Simulation summary

Calculations on AgZn2GaO4 [I-42m] with AMSET without the carriers' screening of phonons (r²SCAN's bands fitted to HSE06's, with spin-orbit coupling) yield a p-type conductivity at p = 10¹⁹ cm⁻³ and 300 K (AMSET) of 3 S/cm.